Computed values

manganese germanium phosphide chalcopyrite by B3LYP → atomic volume 21.9 Å³ per atom
niobium triselenide (space group P2₁/m, monoclinic) by optB86b-vdW, Reuss's bound, as under hydrostatic pressure → K0 41 GPa